crystal  case  theory  remark  result
titanium diffusion along the CSL heterointerface of Cu(111) and Ta-terminated TaN(0001) in the WC structure  4:3 surface unit cells, twist angle 30°, in-plane strain in TaN of -0.6% and -0.6%  RPBE  the same calculation in r2SCAN missed its lab check; an idealized interface  energy of the segregated solute minus that at its most stable site in bulk Cu -0.36 eV
H at the Σ19 (331)[1-10] symmetric tilt grain boundary in fcc Cu  GB solute coverage = 0.9 atoms nm⁻²  r2SCAN  this method missed its lab check  min. E<sub>seg</sub>, E(most stable segregation site) − E(most stable site in bulk Cu) -0.26 eV
S diffusion along the coincidence interface of Cu(001) with TiN(001)  13:9 surface unit cells, twist angle 33.7°, in-plane strain in TiN of 1.5% and 1.5%  PBEsol  the same calculation in r2SCAN missed its lab check; an idealized interface  energy of the segregated solute minus that at its most stable site in bulk Cu -1.33 eV
Sn hopping along the coincidence-site interface of Cu(111) with Si-terminated cubic 3C-SiC(111)  13:9 surface unit cells, twist angle 13.9°, in-plane strain in SiC of -1.4% and -1.4%  PBEsol  the same calculation in r2SCAN missed its lab check; an idealized interface  energy of the segregated solute minus that at its most stable site in bulk Cu -0.19 eV
O diffusion along the coincidence interface of Cu(111) with N-terminated wurtzite AlN(000-1)  matched at 13:9 surface cells, rotated by 13.9°, AlN strained by -2.2% and -2.2%  PBEsol  the same calculation in r2SCAN missed its lab check; an idealized interface; some host atoms leave their sites in the lowest form; the cell's two interfaces act on each other across the thin layer  energy of the segregated solute minus that at its most stable site in bulk Cu -1.06 eV
Mn diffusion along the coincidence interface of Cu(111) with β-Si<sub>3</sub>N<sub>4</sub>(0001)  9:1 surface unit cells, twist angle 0°, in-plane strain in Si<sub>3</sub>N<sub>4</sub> of -0.3% and -0.3%  RPBE  the same calculation in r2SCAN missed its lab check; an idealized interface  energy of the segregated solute minus that at its most stable site in bulk Cu -0.45 eV